DFT results

Formula, System, Functional, Bond length averaged over the stretching bonds [Å], Bond-projected interatomic force constant in Cartesian coordinates [eV/Å²]
(0001)-oriented β-Si₃N₄ with 6.0 NH₂ and 6.0 NH surface species per nm², "band of the Si-N stretch of NH2 bonded to Si (mixed with the motion of the slab's own bonds; 5 modes per cell) at the reacting site before the step Mo(CO)6 → Mo(CO)5* + CO, 1.5 nm² cell", r2SCAN+rVV10, 1.728, 20.2